| formula | space group | case | theory | remark | result |
|---|---|---|---|---|---|
| Nb + I system (two neutral atoms in free space) | - | lowest electronic state found, the interaction energy over the bare nuclei's repulsion | scalar-relativistic r2SCAN | not checked against measurements | screening function (2.4 Å apart) -0.000228 |
| a-Al₂O₃ with an OH site density of 7.2 sites/nm² | - | bis(tert-butylimido)bis(dimethylamido)molybdenum adsorbed on a full inhibitor layer of aniline (bound by aniline + OH* → C6H6N* + H2O; 4.5 per nm²), 1.11 nm² cell | transition-state theory on rev-vdW-DF2//r2SCAN+rVV10 | not checked against measurements; crowded by its periodic images; one patch of a glass that a learned potential made; the slab has a lower form; with estimated vibrations | log10 of the rate constant of molecular desorption in s⁻¹ (150 °C) 12.4 |
| bixbyite In2O3 | Ia-3 | Bi on In's site, on the In site with 6 O neighbours at a mean 2.19 Å, net spin 1 μB at charge +1 and 0 μB at charge 0 | HISS | such values missed their lab check | relaxation energy (charge +1, from the geometry of charge 0) 0.90 eV; Huang Rhys factor (charge +1, from the geometry of charge 0) 16; effective phonon energy (charge +1, along the +1/0 configuration coordinate) 51 meV; relaxation energy (charge 0, from the geometry of charge +1) 0.93 eV; Huang Rhys factor (charge 0, from the geometry of charge +1) 17; effective phonon energy (charge 0, along the +1/0 configuration coordinate) 51 meV |
| magnesium- and silicon-codoped wurtzite GaN, with 4.17% and 4.17% of cation sites occupied, respectively | - | stress-free, one quasi-random Ga44Mg2Si2N48 cell | LDA | the same calculation in r2SCAN+rVV10 missed its lab check | optical permittivity perpendicular to c 5.55; optical permittivity along c 5.72 |
| non-resonant production of the Zr⁺/S⁻ ion pair by electron impact on gaseous ZrS | - | - | r2SCAN-D4//ωB97X-D3(BJ) | not checked against measurements; a ground state's spin is unsure; an atom's spin-orbit lowering may be too small | thermochemical threshold energy at 0 K 10.08 eV |
| clean, 2×1-reconstructed (001) face of silicon | - | band of the bend of SiH bonded to three Si (2 modes per cell) at the reacting site after the step SiH2Cl2(g) → SiHCl2* + H* (at the two atoms of one dimer (bare Si and bare Si)), 2.4 nm² cell | r2SCAN+rVV10 | the product may have lower forms | harmonic wavenumber of the band's lowest mode 612 cm-1; harmonic wavenumber of the band's highest mode 620 cm-1 |
| CCN(a) → CN(a) + C(a), CoSi(100), Co/Si termination | - | - | rev-vdW-DF2 | this method missed its lab check | activation barrier from the adsorbed reactant 1.71 eV |
| reaction Ir(EtCp)(chd)* + O* → Ir(EtCp)* + cyclo[CH(O)CHCH2CH2CHCH]* on Ir(111) | - | chd: 1,3-cyclohexadiene | harmonic transition-state theory on optB88-vdW//rev-vdW-DF2 | the same calculation in rev-vdW-DF2 missed its lab check on barriers; the path may rise further; only an estimate, as no saddle converged | log10 of the forward rate constant in s⁻¹ (200 °C, per site at unit coverages) 1.3; log10 of the forward rate constant in s⁻¹ (300 °C, per site at unit coverages) 3.5; log10 of the forward rate constant in s⁻¹ (400 °C, per site at unit coverages) 5.0; log10 of the backward rate constant in s⁻¹ (300 °C, per site at unit coverages) -17.3 |
| baddeleyite-type hafnia | - | cadmium-on-hafnium substitution, net spin 1 μB at charge -1 and 0 μB at charge -2 | DD-r2SCAN + one-dimensional multiphonon theory with HSE06 coupling | one charge is never the lowest (negative U); the host also self-traps holes; from an extrapolated curve; other routes probably dominate; such values missed their lab check badly, and real capture can be far faster | direct multiphonon capture cross-section at 300 K (hole capture at charge -2) 2.9e-16 cm² |
| third intermediate in the aqueous cleavage of the Si-Si bond of SiF-Si under the dimer of a nine-atom cage cut from Si(100) and capped with H (a cluster model of silicon) by F⁻ | - | 3 further explicit waters, etchant at 1 mol/L, associative path; at this point: with the bond broken and a new group on the center | ωB97M-V/SMD//B3LYP-D4 | - | intrinsic atomic orbital charge on the central Si 1.19 e; intrinsic atomic orbital charge on the leaving Si -0.33 e; Si-O Wiberg bond order (new bond) 0.33 |
| P on Si's site with added H near the interface of SiO2 on Si(001) | - | 3.7 Å into the Si from interface 1 | HSE06 | one site in one model; its depth differs with its charge | net spin moment (charge state +1) 1 μB; largest Hirshfeld spin of one atom, on Si (charge state +1) 0.48 μB |
| gas-phase dissociative ionization e⁻ + ZrCp(OH)3 → Zr(OH)3⁺ + Cp + 2 e⁻ | - | - | PBE0-D3(BJ)//ωB97X-D3(BJ) | not checked against measurements | thermochemical threshold energy at 0 K 10.19 eV |
| reaction SiBr* → Br* + Si* on Si-terminated TiSi(210) (axes b < c < a) | - | - | RPBE//rev-vdW-DF2 | - | activation barrier from the adsorbed reactant 0.11 eV |
| gas-phase reaction Ge(allyl)2 → Ge(allyl) + allyl | - | - | a collision-limit estimate on ωB97M(2)//PBE0-D3(BJ) | not checked against measurements | log10 of an upper bound on the high-pressure rate constant in s⁻¹ (200 °C) -4.1; log10 of an upper bound on the high-pressure rate constant in s⁻¹ (300 °C) -0.1; log10 of an upper bound on the high-pressure rate constant in s⁻¹ (400 °C) 2.8 |
| AlMe2Cl adsorbed on a free sheet of graphene | - | coverage 0.77 per nm², intact | RPBE-D3//r2SCAN+rVV10 | not checked against measurements | adsorption energy (against half a free [AlMe2Cl]2 molecule) 0.10 eV |
| Ni (single atom) / free-standing 1L h-BN with divacancy | - | at the transition state for passing through | r2SCAN+rVV10 | - | distance from the sheet's mid-plane 0.00 Å; Bader charge of Ni 0.68 e; Hirshfeld moment of Ni 1.29 μB; net spin moment 2 μB; shortest Ni-N distance 1.79 Å; shortest Ni-B distance 2.04 Å |
| transition state of the gas-phase abstraction Ir(MeCp)(chd) + H → Ir(cyclo[CH2CHCHCHCHCH])(MeCp) + H2 | - | doublet path; chd: 1,3-cyclohexadiene | ωB97X-D3(BJ) | - | magnitude of the imaginary frequency 1246 cm-1; total Hirshfeld charge on the first reactant's atoms 0.05 e; net spin population on the first reactant's atoms 0.55 |
| reaction NH₂* → NH* + H* on Mo(110) precovered with 12.5 NH per nm² | - | 1.12 nm² cell | harmonic transition-state theory on rev-vdW-DF2 | this method missed its lab check on clean surfaces' barriers; the layer rearranges into a higher form than its reference, and a lower one may exist; the barrier may be too high, as the path starts above the reactants' lowest state | log10 of the backward rate constant in s⁻¹ (300 °C, per site at unit coverages) 1.4 |
| Si(nPr)(OMe)3 adsorbed on amorphous SiO2 with 2.1 OSiMe3 and 2.1 OH per nm² | - | coverage 0.69 per nm², intact | HSE06-D3//r2SCAN+rVV10 | not checked against measurements; one small patch, and a learned potential made the glass; the surface is metastable, as it has a lower form | adsorption energy (negative if bound) -0.86 eV |
| La₂Pd₂In | P4/mbm | r2SCAN structure | HSE06 | - | mean Fermi velocity 5.04 ×10⁵ m/s |
| zinc orthostannate (Zn₂SnO₄) | P4₁22 | lead-on-tin substitution, in the growth that favours it most, with chemical potentials relative to the elements of -1.48 eV for Pb and -3.41 eV for Sn | r2SCAN with HSE06 band edges | not converged with the cell's size; not checked against measurements | formation energy with Fermi level at valence band top (charge -1) 4.42 eV |
| gaseous PH | - | name: phosphorus monohydride | r2SCAN-D4//ωB97X-D3(BJ) | not checked against measurements | vertical ionization energy 10.39 eV; adiabatic ionization energy 10.39 eV; vertical electron affinity 0.97 eV; adiabatic electron affinity 0.98 eV; anion vertical detachment energy 0.97 eV |
| the gas-phase dissociation AlMe2(SiH3) → AlMe(SiH3) + CH3 | - | - | CCSD(T)//ωB97X-D3(BJ) | not checked against measurements | bond dissociation energy at 0 K 3.45 eV |
| CH₃C on Ni-terminated delta-Ni₂Si(100), cell setting b < a < c | - | 1.05 nm² cell | r2SCAN+rVV10//rev-vdW-DF2 | not checked against measurements; lies above a mixture of thinner and denser layers in rev-vdW-DF2 | mean formation energy per adsorbate (3.8 per nm², against CH4(g) and H2(g)) 2.40 eV; mean formation energy per adsorbate (6.7 per nm², against CH4(g) and H2(g)) 2.56 eV |
| amorphous multicomponent oxide with In, Ga and Zn cations in a mole ratio of 3:1:2 | - | O atom (bonded to 2 In and 2 Zn; 3.36 Å from the defect) at interstitial H (charge -1; as H on metal; nearest metals Zn at 1.8 Å, In at 1.8 Å, Ga at 2.3 Å, Zn at 2.6 Å and In at 3.5 Å) | r2SCAN | not checked against measurements; a learned potential made the glass; usually not the lowest form at this charge; without the cell's charged background, about 0.2 eV higher per unit of positive charge; with the core hole its sign may differ | initial-state O 1s binding-energy shift (relative to its element's mean in the defect-free film) 0.10 eV; initial-state O 1s binding-energy shift (relative to the same atom without the defect) 0.00 eV |
| near-interface H interstitial in Si₃N₄/Si(001) | - | 0.3 Å into the Si from interface 2, bonded to 1 N at charge +1, bonded to 1 Si at charge -1 | r2SCAN | one site in one model; the H stays a proton, with its electrons on the stack's own atoms; the same calculation in HSE06 missed its lab check | effective correlation energy U (charge 0) -0.56 eV |
| tungsten (W) | Im-3m | Al_W at the (112) CTB | PBEsol on r2SCAN geometries | not checked against measurements | segregation energy (on the site nearest the fault plane, negative if bound) 0.092 eV; segregation energy (on the lowest site near the fault, negative if bound) -0.125 eV |
| V(SiH₃)₃(g) dissociating to V(SiH₃)₂(g) and SiH₃(g) | - | - | r2SCAN-D4//ωB97X-D3(BJ) | not checked against measurements | bond dissociation energy at 0 K 1.65 eV |
| gaseous NbBr2⁻ | - | quintet, anion of: niobium dibromide | ωB97M-V//ωB97X-D3(BJ) | a ground state's spin is unsure | electronic energy of the triplet relative to the quintet 0.07 eV |
| orthorhombic (Pca2_1) Hf₀.₅Zr₀.₅O₂(001) ferroelectric capacitor with Mo(110) electrodes at zero bias | - | 8 cation planes thick, ordered alloy, at -1% biaxial strain, bcc Mo strained to fit the film, abrupt single-domain model, polarization counted from cubic fluorite | PBEsol with a finer k-mesh on r2SCAN+rVV10 geometries | the same calculation in HSE06 missed its lab check | electron barrier (interface that the polarization points away from) 1.64 eV; electron barrier (interface that the polarization points toward) 1.66 eV; hole barrier (interface that the polarization points away from) 2.42 eV; hole barrier (interface that the polarization points toward) 2.39 eV |
| Au₂PbP₂ | Cmcm | r2SCAN structure, axes a < c < b | LAK | - | product ρλ of resistivity and mean free path (constant mean free path, along a) 12.8 ×10⁻¹⁶ Ω m²; product ρλ of resistivity and mean free path (constant mean free path, along b) 19.0 ×10⁻¹⁶ Ω m²; product ρλ of resistivity and mean free path (constant mean free path, along c) 16.6 ×10⁻¹⁶ Ω m²; product ρλ of resistivity and mean free path (constant mean free path, from the conductivity's mean over directions) 15.7 ×10⁻¹⁶ Ω m² |
| Mn + Sb system (two neutral atoms in free space) | - | lowest electronic state found | scalar-relativistic r2SCAN | - | highest occupied orbital energy (0.7 Å apart) -4.52 eV; highest occupied orbital energy (0.8 Å apart) -4.58 eV; highest occupied orbital energy (0.9 Å apart) -5.62 eV; highest occupied orbital energy (1 Å apart) -5.39 eV; highest occupied orbital energy (1.1 Å apart) -4.82 eV; highest occupied orbital energy (1.2 Å apart) -4.78 eV |